Formula; Symmetry; System; Functional; Remark; Result
Ni2GeO4; I41/amd; Bi substituting for Ge, 1 in 4; mBJ; -; "net spin moment of the cell 15 μB; largest spin moment on one atom 1.761 μB"
Ga5PAs2Sb2; Cm; -; MACE-MPA-0 (machine-learned potential); -; lowest optical phonon at the zone centre (negative if imaginary) 50.07 cm⁻¹
Hf3S4Se2; P31m; 2D slab, 3-layer-thick film; rVV10; -; ionization energy 6.12 eV
LaCu2GaGe; I4mm; Zn replacing Ga (ZnGa), 1 out of 5; r2SCAN; -; density of states within about 0.4 eV of the Fermi level 0.385 states/eV per atom
Zr3NO; R-3; neutral Zr interstitial, 30-atom cell; vdW-DF3-opt1; -; density of states within about 0.4 eV of the Fermi level 0.452 states/eV per atom
PdAu2Sn4; C2/m; (010) surface, 6.3 Å film; PBEsol; -; density of states within about 0.2 eV of the Fermi level 0.473 states/eV per atom
BaY2Ag3 (110); P4/mmm; 7.9 Å thin film; LDA; -; work function 2.32 eV
Mg2TiO4; Pbam; neutral antisite Mg on the Ti sublattice (MgTi), 28 atoms per supercell; r2SCAN; -; "mean outward shift of the defect site's first shell of neighbours 0.087 Å; largest shift of a host atom 0.117 Å"
PtSSe; Cm; sheet, 2 layers; HISS+SOC; doubtful: this k-mesh is coarse for a metal; ionization energy 5.84 eV
SrPtGa3; I4mm; Ag substituting for Pt, 1 in 5; r2SCAN; -; substitution energy 1.70 eV
NiVO4; C2/m; (001) surface, 12.0 Å film; HSE06; doubtful: it includes the strain energy of another functional's geometry; surface energy 0.24 J/m²
SrIr2Si2; I4/mmm; neutral Si vacancy defect (VSi), 45 atoms per supercell; r2SCAN-L; -; density of states within about 0.4 eV of the Fermi level 0.326 states/eV per atom